Calculated properties

With r²SCAN+rVV10, we obtain for a-In$_{35.8}$Si$_{3.5}$O$_{60.7}$ (remark: a learned potential made the glass) a c$_{v}$ (harmonic, 100 K) of 0.170 kJ/(kg K), a c$_{v}$ (harmonic, 150 K) of 0.245 kJ/(kg K), a c$_{v}$ (harmonic, 200 K) of 0.302 kJ/(kg K), a c$_{v}$ (harmonic, 250 K) of 0.343 kJ/(kg K), a c$_{v}$ (harmonic, 300 K) of 0.373 kJ/(kg K) and a c$_{v}$ (harmonic, 400 K) of 0.412 kJ/(kg K).
Calculations on amorphous Ge21S61Te18 with r²SCAN+rVV10 (remark: a learned potential made the glass) yield a c$_{v}$ (harmonic, 100 K) of 0.242 kJ/(kg K), a c$_{v}$ (harmonic, 150 K) of 0.307 kJ/(kg K), a c$_{v}$ (harmonic, 200 K) of 0.347 kJ/(kg K), a c$_{v}$ (harmonic, 250 K) of 0.372 kJ/(kg K), a c$_{v}$ (harmonic, 300 K) of 0.388 kJ/(kg K) and a c$_{v}$ (harmonic, 400 K) of 0.406 kJ/(kg K).